First-principles data

PET-OMAD-S (machine-learned potential) predicts that WMoO6 [No. 4] (-3% uniaxial strain along [010]) has a mean atomic volume of 13.6 A^3/atom.
MACE-MPA-0 (machine-learned potential) predicts that a two-dimensional structure of WMoSe4 (+3% biaxial strain in its plane) has a strain-induced change in total energy of 24.95 meV atom⁻¹ and a mean in-plane 2D stress (positive = tensile) of 3.813 N/m.
PBE gives BST50 [No. 225] a Voigt–Reuss–Hill shear modulus of 107.6 GPa, a modulus of elasticity (Hill average) of 265.5 GPa, a C11 of 294.8 GPa, a C12 of 101.3 GPa and a C44 of 115.6 GPa.
optB88-vdW gives Sc2Al3BN6 [No. 156] a hole effective mass mh* harmonically averaged over directions of 1.393 m_e.